Simulation summary

crystal; system; functional; remark; result
Mo(CH2CHCH2)4 adsorbed on Mo(110) precovered with 9.1 O per nm²; 1.75 nm² cell; r²SCAN+rVV10//rev-vdW-DF2; the same calculation in rev-vdW-DF2 missed its lab check on clean surfaces; adsorption energy (negative if bound) -1.75 eV
F adatom on Ru(0001) precovered with 11.8 F atoms per nm²; 1.02 nm² cell; RPBE//rev-vdW-DF2; the same calculation in rev-vdW-DF2 missed its lab check on clean surfaces; "adsorption energy (negative if bound) -2.78 eV; change in adsorption energy from the clean surface (positive if weaker) 0.96 eV"
RhCl(CO)2 on Rh(211) with 3.7 preadsorbed Si atoms per nm²; 1.07 nm² cell; r²SCAN+rVV10//rev-vdW-DF2; "the same calculation in rev-vdW-DF2 missed its lab check on clean surfaces; a bond is so stretched that an adsorbate may be little more than its pieces; a ligand is bound by another atom than usual; an adsorbed state may be short-lived; it may split as it lands; the slab's lower magnetic state isn't used"; adsorption energy (negative if bound) -5.11 eV
cyclohexa-1,3-diene on Ir(111) bearing 2.9 preadsorbed PF3 per square nanometre; 1.03 nm² cell, chd: 1,3-cyclohexadiene; RPBE//rev-vdW-DF2; the same calculation in rev-vdW-DF2 missed its lab check on clean surfaces; "adsorption energy (negative if bound) -0.19 eV; change in adsorption energy from the clean surface (positive if weaker) 0.62 eV"